Computed values

Mg at the coincidence interface of Ir(111) with Ti-terminated TiN(111) (one solute atom per 1.02 nm², matched at 16:13 surface cells, rotated by 13.9°, TiN strained by 0.8% and 0.8%) was studied in PBEsol (remark: the same calculation in r2SCAN missed its lab check; an idealized interface, with no sites tried inside the TiN; the conductor would break within itself first), where its Rice-Wang change in work of separation per solute atom, solute on the Ir fracture surface (negative if embrittling) equals -0.93 eV.
Ta at the Σ13 (320)[001] symmetric tilt grain boundary in fcc Cu (1 solute atom per 0.69 nm²) was studied in RPBE (remark: only its sign in r2SCAN was checked against measurements), where its change in Griffith work of interfacial separation per solute atom (Rice-Wang, negative if embrittling), solute at the energetically preferred site on either fracture surface equals 0.26 eV.